DFT results

compound & case & method & remark & anion vertical detachment energy [eV] \\
\hline
gaseous OsCl4 & name: osmium tetrachloride & CCSD(T)//ωB97X-D3(BJ) & not checked against measurements & 4.38 \\